DFT results

r2SCAN+D3(BJ) gives neutral antisite tellurium on the tin sublattice (TeSn) in a sheet of Sn2TeSe6 (27-atom supercell) an ionization energy of 5.77 eV.
r2SCAN meta-GGA gives trigonal PdAu3Sn6(11-20) in No. 156 (6.8-Å-thick slab) a mean distance to the nearest neighbour of 2.727 Å, a distance between the film's outermost nuclei of 5.108 Å and a shortest distance between two atoms of 2.618 Å.
DFT (PBEsol) gives a copper dopant on a magnesium site (CuMg) in cubic Mg2Pb in No. 225 (1/16 substitution) a density of states within about 0.4 eV of the Fermi level of 0.173 states/eV per atom.
vdW-DF3-opt2 predicts that orthorhombic Sc3BiTe2 in No. 71 has a volume of 25.5 Å³/atom.
HSE06 hybrid DFT predicts that hexagonal Zr2Ta3Ir(10-10) in No. 194 (14.3-Å-thick slab) has a work function of 3.82 eV.
DFT (PBEsol) gives IrCo3 in P-6m2 a net moment of 1.24 μB/atom.
DFT (PBEsol) predicts that Co substituting for Ni in Ca4NiO6 in R-3c (1 in 4) has a substitution energy of -0.39 eV.
mBEEF predicts that the (010) surface of Cd2HgTe3 in Pmn21 (13.8 Å film) has an ionization energy of 5.60 eV.
mBEEF gives ZrPt5Sb in P4/mmm a density of states within about 0.4 eV of the Fermi level of 0.423 states/eV per atom.
HISS predicts that monoclinic SrSbS2I(010) in No. 11 (7.9-Å-thick slab) has an ionization energy of 5.72 eV.
DFT (PBEsol) predicts that monoclinic CaBi2O4(001) in No. 12 (18.3-Å-thick slab) has a surface energy of 0.26 J/m2.
vdW-DF-cx predicts that rhombohedral La2IrAg(11-20) in No. 166 (4.2-Å-thick slab) has a work function of 2.59 eV.
HSE06 hybrid DFT gives orthorhombic MgH2OCl2(001) in No. 62 (5.6-Å-thick slab) a distance between the film's outermost nuclei of 6.072 Å and a shortest distance between two atoms of 0.960 Å.
r2SCAN+SOC predicts that monoclinic RbAgS3(001) in No. 15 (10.5-Å-thick slab) (remark: doubtful: it includes the strain energy of another functional's geometry) has a surface energy of 0.14 J/m2.
DFT (PBEsol) gives a neutral mercury self-interstitial (Hg_i) in beta-Hg (pure-element reservoirs, 32-atom supercell) a defect formation energy of 0.42 eV.
r2SCAN meta-GGA gives rhombohedral Ni2CuAl4(10-11) in No. 166 (10.4-Å-thick slab) a density of states within about 0.2 eV of the Fermi level of 0.447 states/eV per atom.